DFT results

a mean-field microkinetic model on r²SCAN+rVV10//rev-vdW-DF2 (worse than guessing on published processes) run on thermal ALD cycle CoH(PF₃)₄ → purge → SiH₄ → purge for CoSi on the Co/Si-terminated (100) surface of CoSi, doses: 10 Pa for 2 s then 100 Pa for 10 s, with 5 s purges (remark: this model missed its lab check; growth from the precursor alone may be false; the slab's lower magnetic state isn't used; no growth of CoSi, with solid SiP favoured; that may be false, as this functional puts deposition too far uphill) finished: net Co growth per cycle (100 °C) = 0.00 atoms/nm², net Si growth per cycle (100 °C) = 0.00 atoms/nm², net Co growth per cycle (200 °C) = 0.00 atoms/nm², net Si growth per cycle (200 °C) = 0.00 atoms/nm², net Co growth per cycle (300 °C) = 0.00 atoms/nm², net Si growth per cycle (300 °C) = 0.00 atoms/nm²
a mean-field microkinetic model on RPBE//rev-vdW-DF2 (worse than guessing on published processes) run on thermal ALD of CoSi2 on Si-terminated CoSi2(111) from Co(Me-amd)2, then SiH3CH3, doses: 10 Pa for 2 s then 100 Pa for 10 s, with 5 s purges, Me-amd: N,N'-dimethylacetamidinate (remark: this model missed its lab check; growth from the precursor alone may be false; the precursor already loosens a ligand as it lands; the model has no sink for the precursor's carbon, so any that stays limits growth; self-limited growth, off the film's composition, with solid C favoured) finished: net Co growth per cycle (400 °C) = 0.52 atoms/nm², net Si growth per cycle (400 °C) = 0.24 atoms/nm²